| Formula | Space group | Functional | Remark | Mixing enthalpy with respect to Cc CdZn2Te3 and Cc CdMg2Te3 [meV atom⁻¹] |
|---|---|---|---|---|
| CdMgZnTe3 | #9 | DFT-HSE06 | doubtful: it includes the strain energy of another functional's geometry | 3.414 |